Computed values

Calculations on PtGeS (Pca21) with DFT (r2SCAN) yield a fully quasi-harmonic mean linear thermal expansivity at T = 300 K computed with r2SCAN of 7.5 ×10⁻⁶ K⁻¹ and an absolute ratio of negative- to positive-Grüneisen mode contributions to thermal expansion at 300 K, calculated with r²SCAN of 0.00 %.

With r2SCAN+rVV10, we obtain for chalcopyrite AlAgTe2 a fully quasi-harmonic mean linear thermal expansivity at T = 300 K computed with r2SCAN of 7.0 ×10⁻⁶ K⁻¹ and an absolute ratio of negative- to positive-Grüneisen mode contributions to thermal expansion at 300 K, calculated with r²SCAN of 28 %.

With r2SCAN+rVV10, we obtain for CdMg2SeS2 (#36) a fully quasi-harmonic mean linear thermal expansivity at T = 300 K computed with r2SCAN of 4.8 ×10⁻⁶ K⁻¹, an absolute ratio of negative- to positive-Grüneisen mode contributions to thermal expansion at 300 K, calculated with r²SCAN of 40 % and an absolute deviation of the average CLTE at 300 K from 17 × 10⁻⁶/K, calculated with vdW-corrected r²SCAN of 12.27 ×10⁻⁶ K⁻¹.

With DFT (r2SCAN), we obtain for B2 IrAl (Pm-3m) a fully quasi-harmonic mean linear thermal expansivity at T = 300 K computed with r2SCAN of 7.9 ×10⁻⁶ K⁻¹ and an absolute ratio of negative- to positive-Grüneisen mode contributions to thermal expansion at 300 K, calculated with r²SCAN of 0.00 %.

Calculations on CdBa2Te3 (#62) with r2SCAN+rVV10 yield a fully quasi-harmonic mean linear thermal expansivity at T = 300 K computed with r2SCAN of 17.7 ×10⁻⁶ K⁻¹, an absolute ratio of negative- to positive-Grüneisen mode contributions to thermal expansion at 300 K, calculated with r²SCAN of 0.00 % and a (∂T/∂P)_S at 300 K (r2SCAN+vdW) of 13.31 K/GPa.

Calculations on L12 Pd3La with DFT (r2SCAN) yield a fully quasi-harmonic mean linear thermal expansivity at T = 300 K computed with r2SCAN of 16.2 ×10⁻⁶ K⁻¹ and an absolute ratio of negative- to positive-Grüneisen mode contributions to thermal expansion at 300 K, calculated with r²SCAN of 0.00 %.

Calculations on L10 CuNi (#123) with DFT (r2SCAN) yield a fully quasi-harmonic mean linear thermal expansivity at T = 300 K computed with r2SCAN of 14.0 ×10⁻⁶ K⁻¹, an absolute ratio of negative- to positive-Grüneisen mode contributions to thermal expansion at 300 K, calculated with r²SCAN of 0.00 % and a CTE-mismatch stress per kelvin on a Si substrate (r2SCAN CTE) of 2.96 MPa/K.

With DFT (r2SCAN), we obtain for Ca2Pd2In (C2/c) a fully quasi-harmonic mean linear thermal expansivity at T = 300 K computed with r2SCAN of 15.8 ×10⁻⁶ K⁻¹ and an absolute ratio of negative- to positive-Grüneisen mode contributions to thermal expansion at 300 K, calculated with r²SCAN of 0.00 %.

Calculations on Pt3CoO6 (#65) with DFT (r2SCAN) yield a fully quasi-harmonic mean linear thermal expansivity at T = 300 K computed with r2SCAN of 6.3 ×10⁻⁶ K⁻¹ and an absolute ratio of negative- to positive-Grüneisen mode contributions to thermal expansion at 300 K, calculated with r²SCAN of 0.00 %.

With r2SCAN+rVV10, we obtain for Bi5ZnK6 (#59) a fully quasi-harmonic mean linear thermal expansivity at T = 300 K computed with r2SCAN of 30.5 ×10⁻⁶ K⁻¹, an absolute ratio of negative- to positive-Grüneisen mode contributions to thermal expansion at 300 K, calculated with r²SCAN of 1 % and a (∂T/∂P)_S at 300 K (r2SCAN+vdW) of 22.89 K/GPa.

Calculations on In4CdSb4S (#160) with r2SCAN+rVV10 yield a fully quasi-harmonic mean linear thermal expansivity at T = 300 K computed with r2SCAN of 5.9 ×10⁻⁶ K⁻¹, an absolute ratio of negative- to positive-Grüneisen mode contributions to thermal expansion at 300 K, calculated with r²SCAN of 33 %, a maximum coefficient of linear thermal expansion in any direction at 300 K (r2SCAN) of 6.2 ×10⁻⁶ K⁻¹, a lowest principal thermal expansivity at 300 K from r²SCAN of 4.5 ×10⁻⁶ K⁻¹ and a lowest axial thermal expansivity at 300 K from DFT using r2SCAN with dispersion of 4.5 ×10⁻⁶ K⁻¹.

Calculations on anti-Th3P4-type Bi3Tb4 with r2SCAN+rVV10 yield a fully quasi-harmonic mean linear thermal expansivity at T = 300 K computed with r2SCAN of 13.3 ×10⁻⁶ K⁻¹, a percentage of the positive CTE contribution offset by negative-Grüneisen modes at 300 K (r2SCAN+vdW) of 0.00 % and a thermal pressure coefficient in the high-temperature limit from dispersion-corrected r2SCAN of 2.33 MPa/K.